DFT results

Within r2SCAN+rVV10, the 119Sn Mössbauer spectrum of PbSnAt4 [P2/m] is found to have an isomer shift against CaSnO3 or SnO2 (Sn) of 3.92 mm/s, a quadrupole splitting (Sn) of 0.01 mm/s, a field gradient Vzz (Sn) of -0.143 ×10²¹ V/m² and a field gradient's asymmetry (Sn) of 0.62.
The 119Sn Mössbauer spectrum of Ba6RhSn2 [P2_1/c] was studied in DFT (r2SCAN), where its isomer shift against CaSnO3 or SnO2 (Sn) equals 2.00 mm/s, its quadrupole splitting (Sn) equals -0.39 mm/s, its field gradient Vzz (Sn) equals 4.41 ×10²¹ V/m² and its field gradient's asymmetry (Sn) equals 0.69.
The 119Sn Mössbauer spectrum of Zn2SnGeAs4 [I-4] was studied in DFT (r2SCAN), where its isomer shift against CaSnO3 or SnO2 (Sn) equals 1.81 mm/s, its quadrupole splitting (Sn) equals 0.03 mm/s, its field gradient Vzz (Sn) equals -0.36 ×10²¹ V/m² and its field gradient's asymmetry (Sn) equals 0.00.
The 119Sn Mössbauer spectrum of SnP [I4mm] was studied in DFT (r2SCAN), where its isomer shift against CaSnO3 or SnO2 (Sn) equals 2.37 mm/s, its quadrupole splitting (Sn) equals 0.24 mm/s, its field gradient Vzz (Sn) equals -2.90 ×10²¹ V/m² and its field gradient's asymmetry (Sn) equals 0.00.
Within r2SCAN+rVV10, the 119Sn Mössbauer spectrum of vacancy-ordered double perovskite Rb2SnBr6 is found to have an isomer shift against CaSnO3 or SnO2 (Sn) of 1.02 mm/s and a quadrupole splitting (Sn) of 0.00 mm/s.
Within r2SCAN+rVV10, the 119Sn Mössbauer spectrum of SnGeSe3 [P2_1/c] is found to have an isomer shift against CaSnO3 or SnO2 (Sn) of 3.58 mm/s, a quadrupole splitting (Sn) of 0.88 mm/s, a field gradient Vzz (Sn) of -10.5 ×10²¹ V/m² and a field gradient's asymmetry (Sn) of 0.26.
The 119Sn Mössbauer spectrum of MgIn2GaSn2 [Ibam] was studied in DFT (r2SCAN), where its isomer shift against CaSnO3 or SnO2 (Sn) equals 2.25 mm/s, its quadrupole splitting (Sn) equals 0.58 mm/s, its field gradient Vzz (Sn) equals -6.97 ×10²¹ V/m² and its field gradient's asymmetry (Sn) equals 0.24.
Within DFT (r2SCAN), the 119Sn Mössbauer spectrum of Ti2PdSn [I4/mmm] is found to have an isomer shift against CaSnO3 or SnO2 (Sn) of 1.55 mm/s, a quadrupole splitting (Sn) of 1.00 mm/s, a field gradient Vzz (Sn) of -12.0 ×10²¹ V/m² and a field gradient's asymmetry (Sn) of 0.00.